Computed values

With r²SCAN + spin-orbit coupling, we obtain for S6 Sn2 Sr1 U1 in R3 an energy separation of the spin-split valence bands of 9 meV, a coefficient α of the SOC-induced valence-band spin splitting of 0.06 eV Å and a SOC-induced conduction-band spin splitting of 77 meV.

With r²SCAN + spin-orbit coupling, we obtain for Ce2 P6 Sr3 Zr1 in C2/m an energy separation of the spin-split valence bands of 0.00 meV, a coefficient α of the SOC-induced valence-band spin splitting of 0.00 eV Å, a SOC-induced conduction-band spin splitting of 0.00 meV and a k-linear conduction-band spin-splitting coefficient of 0.00 eV Å.

With r²SCAN + spin-orbit coupling, we obtain for Fr3 H5 Zn1 in I4/mcm an energy separation of the spin-split valence bands of 0.00 meV, a coefficient α of the SOC-induced valence-band spin splitting of 0.00 eV Å, a SOC-induced conduction-band spin splitting of 0.00 meV and a k-linear conduction-band spin-splitting coefficient of 0.00 eV Å.

Calculations on Rb2NaMg2H7 in I4/mmm with r²SCAN + spin-orbit coupling yield an energy separation of the spin-split valence bands of 0.00 meV, a coefficient α of the SOC-induced valence-band spin splitting of 0.00 eV Å, a SOC-induced conduction-band spin splitting of 0.00 meV and a k-linear conduction-band spin-splitting coefficient of 0.00 eV Å.

With r²SCAN + spin-orbit coupling, we obtain for HfSe3 in Cmcm an energy separation of the spin-split valence bands of 0.00 meV, a coefficient α of the SOC-induced valence-band spin splitting of 0.00 eV Å, a SOC-induced conduction-band spin splitting of 0.00 meV and a k-linear conduction-band spin-splitting coefficient of 0.00 eV Å.

With r²SCAN + spin-orbit coupling, we obtain for Au1 Ba1 Se1 Te2 Y1 in Cmcm an energy separation of the spin-split valence bands of 0.00 meV, a coefficient α of the SOC-induced valence-band spin splitting of 0.00 eV Å, a SOC-induced conduction-band spin splitting of 0.00 meV and a k-linear conduction-band spin-splitting coefficient of 0.00 eV Å.

Calculations on C16H12Cl2N2S3 in C2/c with r²SCAN + spin-orbit coupling yield an energy separation of the spin-split valence bands of 0.00 meV, a coefficient α of the SOC-induced valence-band spin splitting of 0.00 eV Å, a SOC-induced conduction-band spin splitting of 0.00 meV and a k-linear conduction-band spin-splitting coefficient of 0.00 eV Å.

With r²SCAN + spin-orbit coupling, we obtain for zirconium disulphide (ZrS2) in P63mc an energy separation of the spin-split valence bands of 1 meV and a SOC-induced conduction-band spin splitting of 0.00 meV.